With DFT-HSE06, we obtain for a regular Si–O bond near the SiO2/Si0.75Ge0.25(001) interface, with the Si0.75Ge0.25 strained to Si (0.8 Å into the amorphous SiO2 from interface 1, total charge 0, reaction: Si-O + H2O → Si-OH + H-O) (remark: one path at one site in one model; the bonds that change differ from those named; not checked against measurements) an EIS relative to neutral site + H2O(g) of 0.02 eV, a saddle-point energy relative to the neutral site and H2O at infinite separation of 2.06 eV and a final-state energy on the reaction path, measured from the unreacted neutral site and isolated H2O of 1.56 eV.